Simulation summary

Formula, System, Theory, Remark, "Vacuum-level shift ΔE_vac from the unmodified surface, with the slab-interior potential as reference [eV]"
"α-quartz SiO2(0001) with 9.7 nm⁻² geminal silanols, after F substitution of 3.5 nm⁻² OH", surface unit cell of 1.44 nm², HSE06//r2SCAN+rVV10, -, 0.20
"initially bare Si(100), with buckled dimers (p(2×2)), after adsorbing 10.2 H per nm²", 1.18 nm² cell, HSE06//r2SCAN+rVV10, "a rebuilt layer, which a real surface needn't reach; r2SCAN+rVV10 missed its lab check on level shifts", -0.37
"a rearranged form of bare monoclinic HfO2(001), after replacing 2.8 O per nm² by S", 1.05 nm² cell, HSE06//r2SCAN+rVV10, -, 0.53
"InGaZnO4 (amorphous, OH-terminated, rearranged) with Br substituted for OH at an areal density of 5.2 nm⁻²", surface unit cell of 1.16 nm², rev-vdW-DF2//r2SCAN+rVV10, "a rebuilt layer, which a real surface needn't reach; one patch of a glass that a learned potential made", 0.92
(010) surface of α-MoO3 with 5.4 HF per nm² adsorbed on the clean surface, surface unit cell of 1.29 nm², RPBE//r2SCAN+rVV10, "a rebuilt layer, which a real surface needn't reach; the slab may be too thin", -0.79
"monolayer MoS2, after replacing 1.4 S per nm² by Cl", 1.40 nm² cell, HSE06//r2SCAN+rVV10, -, -0.10
"AlN(10-10), with one NH2 on each top Al and one H on each top N, after adsorbing 2.2 HF per nm²", surface unit cell of 0.93 nm², rev-vdW-DF2//r2SCAN+rVV10, -, 0.23
"Si0.5Ge0.5(100)-2×1 with one H per dimer atom, post-replacement of 0.8 H/nm² with I", surface unit cell of 1.23 nm², HSE06//r2SCAN+rVV10, one random arrangement of the alloy; r2SCAN+rVV10 missed its lab check on level shifts, 0.31
initially bare monoclinic ZrO2 (-111) surface after exchanging 1.5 O nm⁻² for 2 F apiece, surface unit cell of 1.33 nm², RPBE//r2SCAN+rVV10, -, 0.15
"a rearranged form of amorphous Al2O3 with OH, after adsorbing 7.2 HCl per nm²", 1.11 nm² cell, RPBE//r2SCAN+rVV10, "a rebuilt layer, which a real surface needn't reach; one patch of a glass that a learned potential made", 1.80
restructured bare (010) surface of β-Ga2O3 following adsorption of 0.7 molecules of HCl per square nanometer, surface unit cell of 1.37 nm², HSE06//r2SCAN+rVV10, "a rebuilt layer, which a real surface needn't reach", -0.22
surface obtained from hydroxylated MgO(111) (13.1 bridging OH per nm²) by 6.6 OH-to-Cl substitutions per nm², surface unit cell of 0.92 nm², HSE06//r2SCAN+rVV10, -, 3.76
Cl/InP(110) with 1.4 Cl atoms nm⁻² adsorbed on the originally clean surface, surface unit cell of 1.47 nm², RPBE//r2SCAN+rVV10, r2SCAN+rVV10 missed its lab check on level shifts, 0.42
"fluorinated In2O3(111) (bixbyite), 3.4 bridging F per nm², after replacing each of 1.1 O per nm² with 2 F", surface unit cell of 1.78 nm², HSE06//r2SCAN+rVV10, -, 0.02
previously adsorbate-free (110) face of rutile-structure TiO2 loaded with 5.2 HF per square nanometer, surface unit cell of 1.15 nm², RPBE//r2SCAN+rVV10, "a rebuilt layer, which a real surface needn't reach; sensitive to the slab's thickness", -0.03
"4H-SiC(0001), with one H on each top Si atom, after adsorbing 3.1 HF per nm²", surface unit cell of 0.98 nm², rev-vdW-DF2//r2SCAN+rVV10, "a rebuilt layer, which a real surface needn't reach; on the hexagonally stacked one of this polytype's two terraces; r2SCAN+rVV10 missed its lab check on level shifts", 0.10